HSE06 with spin-orbit coupling run on Cu2HgSnTe4 [I-42m] finished: theoretical band gap Eg = 0.1 eV
r2SCAN run on ordered ZnTe0.75Se0.25 [P-43m] finished: theoretical band gap Eg = 1.6 eV
r2SCAN run on Al6 Sr5 [P-6m2] finished: theoretical band gap Eg = 0.0 eV
HSE06 run on Ba3 O9 W2 [R-3c] finished: theoretical band gap Eg = 5.0 eV